Q: What does rev-vdW-DF2 give for the reaction AlH3(N(CH3)3)* → AlH3* + N(CH3)3* on Rh(111) precovered with 2.5 Me-amd per nm² (1.57 nm² cell, Me-amd: N,N'-dimethylacetamidinate) (remark: this method missed its lab check on clean surfaces' barriers; it may split as it lands; no saddle, and the path may rise further)?
A: The energy barrier of the proposed pathway from the adsorbed reactant is 1.13 eV.